Calculations on PbBrF (lead bromide fluoride) (C2/m, no. 12) with HSE06 yield a theoretical E_g^dir of 4.15 eV.